DFT results

Cl-covered Ni(111) at a coverage of 4.8 Cl atoms/nm², starting from the clean surface, 0.62 nm² surface cell; r2SCAN+rVV10 (remark: from a provisional projection; its electronic state is in doubt); average ICOHP(Cl–Ni) (added Cl at fcc site, bound to 3 Ni) -1.55 eV; mean ICOBI per Cl–Ni bond for Cl adsorbed in an fcc hollow and coordinated to 3 Ni 0.22